DFT results

## SbVSe$_4$ (Imma)
SevenNet-l3i5 (machine-learned potential) results
VRH shear modulus G: 10.88 GPa
VRH-averaged elastic modulus E: 29.21 GPa
ν$_{VRH}$: 0.342
longitudinal sound velocity v$_l$ (polycrystalline): 2.922 km s⁻¹
v$_t$ (polycrystal): 1.432 km s⁻¹
Debye temperature (elastic): 162.7 K

## SiGe$_3$C$_4$ (P-43m)
MACE-MPA-0+D3(BJ) (machine-learned potential) results
VRH shear modulus G: 116.9 GPa
VRH-averaged elastic modulus E: 287.3 GPa
formation energy referenced to the F-43m phases of SiC and GeC: 15.56 meV/atom
ν$_{VRH}$: 0.229
theoretical Vickers hardness (H$_v$, empirical model): 17.65 GPa
longitudinal sound velocity v$_l$ (polycrystalline): 7.980 km s⁻¹